Task: estimate the r²SCAN result for Sn on Mo's site in Mo (Im-3m) (remark: the same calculation in PBEsol missed its lab check).
Answer: principal value of the isotropic elastic dipole tensor, P (positive = expansive) 6.6 eV

Q: What does HSE give for Si_As in zinc-blende GaAs (F-43m) (minimum-energy configuration at every charge state)?
A: The principal value of the isotropic elastic dipole tensor, P, for q = -1 and EF = E_VBM (positive = expansive) is -0.3 eV.

Q: What does r²SCAN give for Cd on Si's site in diamond cubic Si (Fd-3m) (in its lowest form at each charge) (remark: the spin is unsure)?
A: The principal value of the isotropic elastic dipole tensor, P, for q = +1 and EF = E_VBM (positive = expansive) is 6.5 eV.

Q: What does r²SCAN give for Fe on B's site in BN (F-43m) (in its lowest form at each charge) (remark: not checked against measurements)?
A: The principal value of the isotropic elastic dipole tensor, P, for q = 0 (positive = expansive) is 24.9 eV.